Experimentally, MgTiO3 (R3c) has a = 5.077, c = 13.716 Å (LiNbO3-type, quenched from 21 GPa and 1600 °C, measured at ambient pressure, powder X-ray diffraction). Experimentally, MgTiO3 (R-3) has a density of 3.85 g/cm³. According to r2SCAN meta-GGA, LiNbO3-type magnesium titanate (space group R3c, No. 161) has a ρ_calc of 3.921 g/cm3, an average nearest-neighbour interatomic distance of 1.895 Å, an a-axis lattice constant of 5.067 Å, a c of 13.73 Å and a mean Ti-site bond distance (CN = 6) of 1.995 Å.
Experiment gives ZrSi2 (C49, Cmcm) a density of 4.9 g/cm³ (x-ray). According to r2SCAN meta-GGA, ZrSi2 (zirconium disilicide) (space group Cmmm, No. 65) has a ρ_calc of 4.810 g/cm3, an average nearest-neighbour interatomic distance of 2.561 Å, an a-axis lattice constant of 3.643 Å, a lattice parameter b of 15.26 Å, a c of 3.662 Å and a min. NN distance for Zr of 2.711 Å.
According to r2SCAN meta-GGA, Ti3MoSi2 (space group P-3m1) has a ρ_calc of 5.543 g/cm3, an average nearest-neighbour interatomic distance of 2.580 Å, an a-axis lattice constant of 4.417 Å, a c of 5.244 Å and a mean Si-site bond distance (CN = 14) of 2.913 Å.
At the r2SCAN meta-GGA level, PbSi3O8 (space group P2/m) shows a ρ_calc of 6.335 g/cm3, an average nearest-neighbour interatomic distance of 1.816 Å, an a-axis lattice constant of 4.319 Å, a lattice parameter b of 2.826 Å, a c of 9.008 Å and a β angle of the conventional unit cell of 90.09 degrees.